DFT results

r²SCAN predicts that a neutral fluorine vacancy in Mg₃NF₃ [Pm-3m] (F-rich) has a unrelaxed formation energy of 6.95 eV and a change of net moment of 1 μB.
r²SCAN gives a neutral In vacancy in Ag2InBSe4 [I-4] (In-rich) a unrelaxed formation energy of 3.94 eV and a change of net moment of 1 μB.
r²SCAN predicts that a neutral calcium vacancy in Ca₂MnIr₃Ge₄ [P-4m2] (Ca-rich) has a unrelaxed formation energy of 3.60 eV and a change of net moment of 0.3 μB.
r²SCAN gives a neutral nickel vacancy in PrNi₄B [P6/mmm] (Wyckoff position 2c at (1/3, 2/3, 0), Ni-rich limit) a unrelaxed formation energy of 1.07 eV and a change of net moment without 4f moments of 0.0 μB.
r²SCAN predicts that a neutral silver vacancy in lunar caustic [R3c] (Ag-rich) has a unrelaxed formation energy of 1.35 eV and a change of net moment of 1 μB.
r²SCAN predicts that a neutral Hg vacancy in Mg4HgS5 [R3m] (Hg-rich) has a unrelaxed formation energy of 2.86 eV.
r²SCAN+rVV10 gives a neutral phosphorus vacancy in La₆Ge₂PS₃ [C2/m] (P-rich) a unrelaxed formation energy of 4.40 eV.
r²SCAN gives a neutral Mn vacancy in ScMn6Ge6 [P6/mmm] (Mn-rich) a unrelaxed formation energy of 1.69 eV and a change of net moment of 1 μB.
r²SCAN gives a neutral tin vacancy in TbSnGe [Cmcm] (Sn-rich) a unrelaxed formation energy of 1.22 eV.
r²SCAN predicts that a neutral Sr vacancy in Ba6Sr2Mg [C2/m] (Sr-rich) (remark: ends as Mg on Sr's site beside a vacancy of Mg) has a unrelaxed formation energy of 1.22 eV and a change of net moment of 0.9 μB.
r²SCAN predicts that a neutral tin vacancy in YZnSn₂ [P4/nmm] (Wyckoff 2c, x = 0.25, y = 0.25, z = 0.82, tin-rich) has a unrelaxed formation energy of 1.67 eV.
r²SCAN predicts that a neutral cobalt vacancy in ZrCo₂Si₂ [I4/mmm] (Co-rich) has a unrelaxed formation energy of 1.94 eV and a change of net moment of 0.0 μB.
r²SCAN predicts that a neutral oxygen vacancy in wolframite-type indium orthovanadate (Wyckoff site 4g, x = 0.29, y = 0.4, z = 0.04, oxygen-rich environment) has a unrelaxed formation energy of 4.18 eV and a change of net moment of 2 μB.
r²SCAN gives a neutral lanthanum vacancy in La₃IrO₇ [Cmcm] (4a position, fractional coordinates 0, 0, 0, lanthanum-rich environment) (remark: Another defect let the crystal relax to a form that is 4 meV per atom lower, so the crystal is unstable at 0 K) a unrelaxed formation energy of 13.64 eV.
r²SCAN predicts that a neutral palladium vacancy in D022 TaPd₃ [I4/mmm] (Pd-rich growth, Wyckoff site 2b at x = 0, y = 0, z = 0.5) has a unrelaxed formation energy of 2.08 eV and a change of net moment of 0.0 μB.
r²SCAN predicts that a neutral gallium vacancy in ordered Ga₀.₇₅Al₀.₂₅N [P-43m] (Ga-rich) has a unrelaxed formation energy of 7.96 eV and a change of net moment of 3 μB.
r²SCAN predicts that a neutral oxygen vacancy in Y₂Cu₂O₅ [Pnma] (Wyckoff 4c, x = 0.25, y = 0.25, z = 0.12, oxygen-rich) has a unrelaxed formation energy of 2.21 eV and a change of net moment of 2 μB.
r²SCAN+rVV10 predicts that a neutral sulfur vacancy in Rb₂CuVS₄ [Fddd] (S-rich) has a unrelaxed formation energy of 3.55 eV and a change of net moment of 0.0 μB.
r²SCAN gives a neutral silicon vacancy in La₅Si₃ [I4/mcm] (8h site at (0.39, 0.89, 0), Si-rich conditions) a unrelaxed formation energy of 2.75 eV and a change of net moment of -0.5 μB.
r²SCAN gives a neutral sulfur vacancy in Ba₆Fe₂₅S₂₇ [P-4m2] (Wyckoff site 2g, x = 0, y = 0.5, z = 0.73, sulfur-rich environment) a unrelaxed formation energy of 3.47 eV and a change of net moment of 0.0 μB.
r²SCAN predicts that a neutral oxygen vacancy in Ba₂NdCu₃O₆ [P4/mmm] (Wyckoff position 4i (0, 0.5, 0.13), O-rich limit) has a unrelaxed formation energy of 3.37 eV and a change of net moment without 4f moments of 0.0 μB.
r²SCAN predicts that a neutral zinc vacancy in Nb₆Zn₇ [R-3m] (3a position, fractional coordinates 0, 0, 0, zinc-rich environment) has a unrelaxed formation energy of 2.53 eV and a change of net moment of 0.0 μB.
r²SCAN predicts that a neutral Cr vacancy in Ba3CrN3 [P63/m] (Cr-rich) has a unrelaxed formation energy of 8.03 eV.
r²SCAN gives a neutral Cu vacancy in Y4RuCu3 [P4/mmm] (site 2h at 0.5 0.5 0.25, Cu-rich) a unrelaxed formation energy of 0.84 eV and a change of net moment of 0.0 μB.